DFT results

formula & system & method & remark & result \\
\hline
chlorine interstitial defect in amorphous In-Ga-Zn oxide of metal composition In:Ga:Zn = 3:2:1 & at a site where it rests at charge -1 as a chloride ion, with Cl bonded to Ga at 2.41 Å, Zn at 2.63 Å, In at 2.68 Å, Fermi level at the conduction band minimum, against ½Cl2 & DFT-r2SCAN & a learned potential made the glass; not checked against measurements; one site in one model & defect formation energy, q = -1 -0.81 eV \\
CNH adsorbed on the Ru (10-15) facet & - & r²SCAN+rVV10//rev-vdW-DF2 & the same calculation in rev-vdW-DF2 missed its lab check & energy of formation from CH4(g), NH3(g) and H2(g) 0.43 eV \\
CH2CH(CH2)O adsorbed on the Mo (110) facet & - & RPBE//rev-vdW-DF2 & the same calculation in rev-vdW-DF2 missed its lab check & energy of formation from CH4(g), H2O(g) and H2(g) 2.97 eV \\
interstitial N2 in a-InGaZnO with In:Ga:Zn = 2:3:1 & at the edge of a void, where it stays intact as N2 at net charge 0, neither N attached to a metal, electron chemical potential at the CBM, N2 gas reservoir & DFT-r2SCAN & a learned potential made the glass; not checked against measurements; without dispersion; one site in one model; includes a lasting rearrangement of the glass & defect formation energy, q = 0 1.00 eV \\
TiBr/C49-TiSi2(021) (Si-terminated, a < c < b) & - & optB88-vdW//rev-vdW-DF2 & the same calculation in rev-vdW-DF2 missed its lab check & formation energy E_f with respect to solid titanium and gaseous HBr and H2 -2.75 eV \\
vacant O site in amorphous In–Ga–Zn oxide (In:Ga:Zn = 2:1:1) & averaged over sites, EF = CBM, ½O2 reference & HISS & a learned potential made the glass; not checked against measurements; some of its traps are shallow in r2SCAN, and may ionise in a larger cell & defect formation energy, q = 0 3.91 eV \\
Mo(cyclo[CCHCHCHCHCH]) adsorbed on Si-terminated tetragonal MoSi2(112) precovered with 9.7 Si per nm² & periodic surface cell of 1.24 square nanometres & r²SCAN+rVV10//rev-vdW-DF2 & the same calculation in rev-vdW-DF2 missed its lab check on clean surfaces; the surface itself rearranges; the layer rearranges into a lower form than its reference & formation energy E_f with respect to solid molybdenum and gaseous CH4 and H2 6.35 eV \\
F on O's site in amorphous InGaZnO4 & at an O site originally bonded to Ga at 1.90 Å, Zn at 2.13 Å, In at 2.18 Å, In at 2.25 Å, Fermi level at the conduction band minimum, against ½F2 and ½O2 & HSE06 (relaxed in HSE06) & a learned potential made the glass; not checked against measurements; one site in one model & defect formation energy, q = +1 -0.70 eV; defect formation energy, q = -1 0.34 eV \\
AlH(CH3)2I adsorbed on Al-terminated γ-TiAl(110) & - & optB88-vdW//rev-vdW-DF2 & the same calculation in rev-vdW-DF2 missed its lab check; an adsorbate has partly split; some starts fell apart, so it may be short-lived & formation energy referenced to solid Al and gas-phase CH4, HI and H2 -1.34 eV \\
oxygen interstitial defect in amorphous In-Ga-Zn oxide of metal composition In:Ga:Zn = 4:1:1 & mean over 3 sites with 3 In around the defect's anion, Fermi level at the conduction band minimum, against ½O2 & DFT-HSE06 & a learned potential made the glass; not checked against measurements, and a related check on crystals missed & defect formation energy, q = -2 -0.80 eV \\
F_O defect in a-In-Zn-O (In/Zn = 2/1) & fourfold oxygen site, In–O bonds of 2.07, 2.15, 2.23 and 2.52 Å before substitution, εF at the CBM, ½F2 and ½O2 as references & DFT-r2SCAN & a learned potential made the glass; not checked against measurements; one site in one model & defect formation energy, q = +1 -1.72 eV \\
HCO adspecies on the Si termination of CoSi2(111) & - & rev-vdW-DF2 & this method missed its lab check & energy of formation from CH4(g), H2O(g) and H2(g) 1.42 eV \\
CH3CCHC(CH3)O adsorbed on Al-terminated RuAl(100) & - & r²SCAN+rVV10//rev-vdW-DF2 & the same calculation in rev-vdW-DF2 missed its lab check & energy of formation from CH4(g), H2O(g) and H2(g) 4.68 eV \\
CH3C(O)CHC(O)O adsorbed on the Cu (111) facet & - & RPBE//rev-vdW-DF2 & the same calculation in rev-vdW-DF2 missed its lab check & energy of formation from CH4(g), H2O(g) and H2(g) 7.28 eV \\
Ta(CH3)3Cl on N-terminated ε-TaN(10-11) & - & RPBE//rev-vdW-DF2 & the same calculation in rev-vdW-DF2 missed its lab check; some starts fell apart, so it may be short-lived & formation energy referenced to solid Ta and gas-phase CH4, HCl and H2 0.11 eV \\
N_O in amorphous In-Ga-Zn-O (In:Ga:Zn = 5:1:6) & fourfold oxygen site, In–O bonds of 1.99, 2.19, 2.20 and 2.24 Å before substitution, εF at the CBM, ½N2 and ½O2 as references & DD-PBE0 & a learned potential made the glass; not checked against measurements, and a related check on crystals missed; a single hole may be bound too weakly; one site in one model & defect formation energy, q = 0 4.86 eV \\
CH3NH adsorbed on the (010) surface of NiSi with mixed Ni/Si termination (lattice parameters b < a < c) & - & optB88-vdW//rev-vdW-DF2 & the same calculation in rev-vdW-DF2 missed its lab check & energy of formation from CH4(g), NH3(g) and H2(g) -0.25 eV \\
F on O's site in amorphous In-Ga-Zn oxide (In:Ga:Zn = 2:1:2) & at an O site originally bonded to Ga at 1.82 Å, In at 2.17 Å, In at 2.27 Å, In at 2.31 Å, Fermi level at the conduction band minimum, against ½F2 and ½O2 & DFT-HSE06 & a learned potential made the glass; not checked against measurements; one site in one model & defect formation energy, q = +1 -0.57 eV \\
Ni(cyclo[CCHCHCHCH])(NO) adsorbed on Si-terminated NiSi2(111) & - & rev-vdW-DF2 & this method missed its lab check & ΔEf (vs. Ni(s), CH4(g), NH3(g), H2O(g), H2(g)) 7.67 eV \\
Co(CO)2 on Co/Si-terminated CoSi(100) & - & rev-vdW-DF2 & this method missed its lab check & formation energy referenced to solid Co and gas-phase CH4, H2O and H2 2.27 eV \\
amorphous indium zinc oxide (In:Zn = 5:1 in atomic ratio) with interstitial hydrogen & averaged over sites, EF = CBM, ½H2 reference & DFT-HSE06 & a learned potential made the glass; not checked against measurements & defect formation energy, q = +1 -1.30 eV; formation energy of the defect with charge -1 (non-hydride configurations excluded at charge -1) 1.52 eV \\
CCHCHCO adsorbed on the Rh (211) facet & - & r²SCAN+rVV10//rev-vdW-DF2 & the same calculation in rev-vdW-DF2 missed its lab check; the slab's lower magnetic state isn't used & energy of formation from CH4(g), H2O(g) and H2(g) 4.39 eV \\
SiClF adsorbed on Si-terminated TaSi2(10-12) & - & rev-vdW-DF2 & this method missed its lab check & formation energy ΔEf with respect to gaseous HF, SiH4, HCl and H2 -2.50 eV \\
CHCHCHCHCH adsorbed on Si-terminated PtSi(011) (axes b < a < c) & - & r²SCAN+rVV10//rev-vdW-DF2 & the same calculation in rev-vdW-DF2 missed its lab check & formation energy (reference species: CH4(g), H2(g)) 5.51 eV \\
Cu(CF3C(O)CC(CF3)O) adsorbed on Al-terminated θ-CuAl2(001) & - & optB88-vdW//rev-vdW-DF2 & the same calculation in rev-vdW-DF2 missed its lab check & ΔEf (vs. Cu(s), H2O(g), CH4(g), HF(g), H2(g)) 7.46 eV \\
CCHCHCHCCC on Al/Ni-terminated NiAl(110) & - & r²SCAN+rVV10//rev-vdW-DF2 & the same calculation in rev-vdW-DF2 missed its lab check & formation energy (reference species: CH4(g), H2(g)) 11.16 eV \\
+2 charged peroxide defect (self-trapped holes) in amorphous indium gallium zinc oxide (In:Ga:Zn = 1:4:1) & on atoms within a few Å of an O site at the top of the valence band, originally bonded to Ga at 1.80 Å, In at 2.07 Å, Zn at 2.09 Å, Fermi level at the conduction band minimum, against the perfect film & DFT-HSE06 & a learned potential made the glass; not checked against measurements, and a related check on crystals missed; one site in one model; includes a lasting rearrangement of the glass & defect formation energy, q = +2 3.84 eV \\
CH3C(CH3)OH adsorbed on the Co (0001) facet & - & r²SCAN+rVV10//rev-vdW-DF2 & the same calculation in rev-vdW-DF2 missed its lab check & energy of formation from CH4(g), H2O(g) and H2(g) 2.47 eV \\
interstitial H in amorphous Ga-Zn oxide (Ga:Zn = 5:1) & mean over 9 sites with 1 Ga around the site, Fermi level at the conduction band minimum, against ½H2 & DFT-HSE06 & a learned potential made the glass; not checked against measurements & formation energy of the defect with charge -1 (non-hydride configurations excluded at charge -1) 0.60 eV \\
CH3NCCH on Al/Co-terminated CoAl(110) & - & optB88-vdW//rev-vdW-DF2 & the same calculation in rev-vdW-DF2 missed its lab check & energy of formation from CH4(g), NH3(g) and H2(g) 3.30 eV \\
CH3CHCHC adsorbed on Al/Rh-terminated RhAl(110) & - & r²SCAN+rVV10//rev-vdW-DF2 & the same calculation in rev-vdW-DF2 missed its lab check & formation energy (reference species: CH4(g), H2(g)) 4.66 eV \\
SiF adsorbed on Si-terminated Mo3Si(110) & - & rev-vdW-DF2 & this method missed its lab check & energy of formation from HF(g), SiH4(g) and H2(g) -1.69 eV \\